Simulation summary

crystal & space group & system & theory & remark & result \\
\hline
Li5CrCl8 & Cmmm & neutral V_Li defect (site 2 of 2), 28-atom cell & MS1 & - & net μ_spin per cell 5 μB; largest local spin magnetic moment μ_spin 2.630 μB \\
Rb2KAt3 & P-3m1 & neutral V_Rb defect, 24-atom cell & DFT (PBEsol) & doubtful: the moment doesn't fit the electron count, so bands are partly filled on this k-mesh & net μ_spin per cell 0.677 μB; largest local spin magnetic moment μ_spin 0.085 μB \\
AgRhGeS4 & Imma & P_S defect (next to 1 Ag, 1 Ge and 2 Rh), 1 in 16 & r²SCAN+D3(BJ)-ATM & doubtful & net μ_spin per cell 0.483 μB; largest local spin magnetic moment μ_spin 0.089 μB \\
MgCdZn2O4 & I-4 & As_O defect, 1 in 16 & r2SCAN meta-GGA & doubtful & net μ_spin per cell 0.333 μB; largest local spin magnetic moment μ_spin 0.112 μB \\
CdZn6S7 & R3m & neutral H_i defect, 42-atom cell & N12 & doubtful: the moment doesn't fit the electron count, so bands are partly filled on this k-mesh & net μ_spin per cell 0.836 μB; largest local spin magnetic moment μ_spin 0.148 μB \\
HgZn2SeTe2 & P3m1 & Au_Zn defect (site 2 of 4), 1 in 12 & HSE06 hybrid DFT & doubtful & net μ_spin per cell 0.000 μB; largest local spin magnetic moment μ_spin 0.000 μB \\
palladium pyrophosphate & C2/c & Au_Pd defect (site 2 of 2), 1 in 8 & DFT (PBEsol) & - & net μ_spin per cell 1 μB; largest local spin magnetic moment μ_spin 0.467 μB \\
Sb2SeTe2 & - & neutral Te_Sb defect (next to 2 Se and 4 Te) in a sheet, 20-atom cell & LAK & doubtful: the moment doesn't fit the electron count, so bands are partly filled on this k-mesh & net μ_spin per cell 0.555 μB; largest local spin magnetic moment μ_spin 0.139 μB \\
MgZn6S7 & R3m & neutral V_Zn defect (site 3 of 6), 42-atom cell & r2SCAN meta-GGA & doubtful: the moment doesn't fit the electron count, so bands are partly filled on this k-mesh & net μ_spin per cell 0.894 μB; largest local spin magnetic moment μ_spin 0.146 μB \\
CaPd12 & P6/mmm & Co_Pd defect (10-fold site), 1 in 36 & DFT (PBEsol) & doubtful & net μ_spin per cell 3.805 μB \\
KNaSn2Cl6 & R3 & neutral Na-on-Sn antisite (6-fold site), 30-atom cell & DFT (PBEsol) & doubtful: the moment doesn't fit the electron count, so bands are partly filled on this k-mesh & net μ_spin per cell 0.556 μB; largest local spin magnetic moment μ_spin 0.124 μB \\
bismuth orthosilicate & I-43d & Te_Bi defect, 1 in 8 & DFT (PBEsol) & - & net μ_spin per cell 1 μB \\
MgNi2IrO6 & R3 & neutral Ni-on-Ir antisite, 40-atom cell & optB88-vdW & doubtful & net μ_spin per cell 5 μB; largest local spin magnetic moment μ_spin 0.886 μB \\
Mg2CdZnO4 & Pm & neutral V_Cd defect (site 2 of 2), 32-atom cell & DFT (PBEsol) & - & net μ_spin per cell 1.966 μB; largest local spin magnetic moment μ_spin 0.408 μB \\
AlB2-type manganese diboride & - & Ge_Mn defect, 1 in 8 & r2SCAN meta-GGA & not the ground state; doubtful & net μ_spin per cell 23.06 μB \\
In3Al3N4P2 & P1 & neutral Al vacancy (site 2 of 3), 24-atom cell & DFT (PBEsol) & - & net μ_spin per cell 0.914 μB; largest local spin magnetic moment μ_spin 0.141 μB \\